## carbon dioxide (#205), at 1.5 GPa
rev-vdW-DF2 results
computed band gap: 6.77 eV

## KZnCl3 (#221)
HSE03 results
computed band gap: 2.86 eV

## Cs2PdS2 (#36), -3.6% biaxial strain in the (100) plane, other dimensions held
GW (G0W0@PBE) results
computed band gap: 2.18 eV

## NbZrW2C4 (#2)
hybrid DFT (HSE06) results
computed band gap: 0.00 eV

## vysotskite (palladium monosulfide) (#84), -1.2% uniaxial strain along [100]
hybrid DFT (HSE06) results
computed band gap: 0.83 eV
lab value: unstrained PdS (P42/m): band gap 1.6 eV

## Mg2Pb3S3Se2 (Imm2), at 8 GPa
r2SCAN+D3(BJ) results
computed band gap: 0.56 eV

## LuSF (R-3m), +3.38% shear strain between [0001] and [11-20]
DD-PBE0 results
computed band gap: 3.81 eV

## C6H4BrNO (P21), at 1 GPa
DFT (r2SCAN) results
computed band gap: 0.89 eV

## Ta4Ir5P5 (#82)
r2SCAN-L results
computed band gap: 1.00 eV

## Ti2Nb6C4AsP3 (#8)
hybrid DFT (HSE06) results
computed band gap: 0.00 eV

## Al4PSb3 (#160)
DFT (PBEsol) results
computed band gap: 0.25 eV

## Na2OsRuF12 (C2)
hybrid DFT (HSE06) results
computed band gap: 2.65 eV

## Ag2HgSnSe3Te (#8)
PBEsol+D3 results
computed band gap: 0.00 eV

## Zn4Cd6SeSTe8 (#1), -0.5% biaxial strain in the (001) plane
sX-LDA results
computed band gap: 1.32 eV

## Cd2TaN3 (C2/m), +0.8% uniaxial strain along [100]
DFT (PBEsol) results
computed band gap: 1.14 eV

## orthorhombic zinc silicon nitride, +1.5% shear strain between [001] and [100]
DFT (PBEsol) results
computed band gap: 3.39 eV

## Mg2Co2Si (P4/mbm)
hybrid DFT (HSE06) results
computed band gap: 0.00 eV

## Zr2TiPd2Ni2As4 (#6), +1.5% biaxial strain in the (001) plane
DFT (r2SCAN) results
computed band gap: 0.00 eV

## Hf2Ag2ZnF14 (#12), at 2.5 GPa
EV93 results
computed band gap: 0.37 eV

## AgTlMnTe2 (F222), at 2 GPa
GW (G0W0@r2SCAN) results
computed band gap: 1.32 eV

## FrCs2Ag3Sb2 (#166)
WC results
computed band gap: 1.18 eV

## In3Al2P3As2 (#8)
vdW-DF3-opt2 results
computed band gap: 0.94 eV

## As4Se2S3 (#15), -3.6% uniaxial strain along [100], other dimensions held
r2SCAN+rVV10 results
computed band gap: 0.72 eV

## CrPt6Cu (#139)
BEEF-vdW results
computed band gap: 0.00 eV

## TaNb11 (#71), +1% biaxial strain in the (010) plane
DFT (r2SCAN) results
computed band gap: 0.00 eV

## C3H12AlN (#160), +3.6% biaxial strain in the (11-20) plane
DD-r2SCANH results
computed band gap: 8.90 eV

## PbGe2Si5 (#25), +1.2% uniaxial strain along [001]
MS2 results
computed band gap: 0.17 eV

## SrAg2GeS2Se2 (#1), -3% biaxial strain in the (010) plane, other dimensions held
DFT (PBEsol) results
computed band gap: 0.00 eV

## Rb3Cs3Cd6AsP5 (#157), -1.5% uniaxial strain along [1-100]
hybrid DFT (HSE06) results
computed band gap: 0.81 eV

## M'-erbium orthotantalate, on the lattice of ScTaO4
hybrid DFT (HSE06) results
computed band gap: 5.77 eV

## Sr2MnO3 (C2/c)
HSEsol results
remark: not the ground state
computed band gap: 2.27 eV

## Hg2MgSTe2 (#119), +1% biaxial strain in the (110) plane, other dimensions held
hybrid DFT (HSE06) results
computed band gap: 0.90 eV